Computed values

When a (0001) slab of ZrTh6CeO16 (R-3m) is calculated with r2SCAN, the Ead for H2O adsorption is -0.66 eV.
We ran r2SCAN on a (100) slab of YSbO3 (P2_1/c) (remark: with the H2O split) and found that its Ead for H2O adsorption is -0.16 eV.
We ran r2SCAN on a (001) slab of γ-tungstia and found that its Ead for H2O adsorption is -0.93 eV.